Simulation summary

- BaNb4O6 [P4/mmm], (100) surface: r2SCAN E$_{surf}$ 1.42 J m⁻²